Rb2NiWS4 (Fddd); r2SCAN with spin–orbit coupling; valence-band spin splitting Δv: 0.00 meV; coefficient α of the SOC-induced valence-band spin splitting: 0.00 eV Å; conduction-electron spin splitting: 0.00 meV; spin-splitting coefficient α for conduction electrons: 0.00 eV Å